First-principles data

Ca₂MgSTe₂ in Immm, #71 by r2SCAN (remark: doubtful: the cell and its end members may not have kept one structure) -> enthalpy of mixing ΔH_mix from the Immm end members Ca₂MgS₃ and Ca₂MgTe₃ 43.66 meV atom⁻¹